Computed values

With HSE06+D3(BJ)//r2SCAN+rVV10, we obtain for a single Re adatom on hydroxylated monoclinic HfO2(-111), with 2.3 terminal OH and 2.3 bridging OH per nm² (reactive adsorption included) (remark: the same calculation in r2SCAN+rVV10 missed its lab check; may include a change of the surface itself; it reacts with the surface, and a lower structure may well be missing) an energy gain on adsorption of an isolated atom, E(slab) + E(free atom) − E(adatom/slab) of 1.54 eV.
Calculations on a single Nb adatom on bare TiN(111), ending in Ti (unreacted with the surface) with r2SCAN+rVV10 (remark: this method missed its lab check; the program warned about an electronic state; the slab's magnetism may be an artefact) yield an energy gain on adsorption of an isolated atom, E(slab) + E(free atom) − E(adatom/slab) of 5.40 eV.
Calculations on Ti/c-TaN(100) (single adatom, clean distorted surface) (no reaction with the surface) with r2SCAN+rVV10 (remark: this method missed its lab check; the intact adatom is only metastable; the slab's magnetism may be an artefact; a soft, vacancy-free slab, unlike the real crystal) yield an energy gain on adsorption of an isolated atom, E(slab) + E(free atom) − E(adatom/slab) of 3.56 eV.
With r2SCAN+rVV10, we obtain for one Pt atom adsorbed on (2×1)-O/W(110) with 1/2 ML O at 3-fold hollow sites (no reaction with the surface) (remark: this method missed its lab check) an energy gain on adsorption of an isolated atom, E(slab) + E(free atom) − E(adatom/slab) of 5.81 eV.
With r2SCAN+rVV10, we obtain for a single Re adatom on monolayer MoTe2 (unreacted with the surface) (remark: this method missed its lab check; an atom lies within the surface) an energy gain on adsorption of an isolated atom, E(slab) + E(free atom) − E(adatom/slab) of 4.79 eV.
Calculations on an isolated Mg adatom on Ti(0001) (no reaction with the surface) with RPBE (remark: the same calculation in r2SCAN+rVV10 missed its lab check; the slab's magnetism may be an artefact) yield an energy gain on adsorption of an isolated atom, E(slab) + E(free atom) − E(adatom/slab) of 1.64 eV.
With PBEsol, we obtain for one Re adatom on a Si(111) surface whose top Si atoms each carry one CH3 (no reaction with the surface) (remark: the same calculation in r2SCAN+rVV10 missed its lab check; rests on an intact structure that is metastable against reacting with the surface) an energy gain on adsorption of an isolated atom, E(slab) + E(free atom) − E(adatom/slab) of 0.08 eV.
With r2SCAN+rVV10, we obtain for a single Nb adatom on Ru(0001), with a quarter layer of O in hcp hollows (2×2) (including any reaction with the surface) (remark: this method missed its lab check; it reacts with the surface, and a lower structure may well be missing; the slab's magnetism may be an artefact) an energy gain on adsorption of an isolated atom, E(slab) + E(free atom) − E(adatom/slab) of 7.26 eV.
Calculations on a single Zn adatom on Co(0001) (unreacted with the surface) with RPBE (remark: the same calculation in r2SCAN+rVV10 missed its lab check) yield an energy gain on adsorption of an isolated atom, E(slab) + E(free atom) − E(adatom/slab) of 0.92 eV.
Calculations on a single Re adatom on bare RuAl(110) (unreacted with the surface) with PBEsol (remark: the same calculation in r2SCAN+rVV10 missed its lab check) yield an energy gain on adsorption of an isolated atom, E(slab) + E(free atom) − E(adatom/slab) of 6.51 eV.
With r2SCAN+rVV10, we obtain for an isolated Zn atom on a single WS2 layer (no reaction with the surface) (remark: this method missed its lab check) an energy gain on adsorption of an isolated atom, E(slab) + E(free atom) − E(adatom/slab) of 0.17 eV.
Calculations on an isolated Co adatom on clean wurtzite ZnO(10-10) (no reaction with the surface) with PBEsol (remark: the same calculation in r2SCAN+rVV10 missed its lab check) yield an energy gain on adsorption of an isolated atom, E(slab) + E(free atom) − E(adatom/slab) of 3.03 eV.
With PBEsol, we obtain for a single Fe adatom on bare RuO2(110) (unreacted with the surface) (remark: the same calculation in r2SCAN+rVV10 missed its lab check; the slab's magnetism may be an artefact) an energy gain on adsorption of an isolated atom, E(slab) + E(free atom) − E(adatom/slab) of 4.30 eV.
Calculations on an isolated iron adatom supported on monolayer hexagonal BN (no reaction with the surface) with HSE06+D3(BJ)//r2SCAN+rVV10 (remark: the same calculation in r2SCAN+rVV10 missed its lab check) yield an energy gain on adsorption of an isolated atom, E(slab) + E(free atom) − E(adatom/slab) of 0.04 eV.
With PBEsol, we obtain for a single Ir adatom on bare monoclinic ZrO2(-111) (unreacted with the surface) (remark: the same calculation in r2SCAN+rVV10 missed its lab check; rests on an intact structure that is metastable against reacting with the surface) an energy gain on adsorption of an isolated atom, E(slab) + E(free atom) − E(adatom/slab) of 3.80 eV.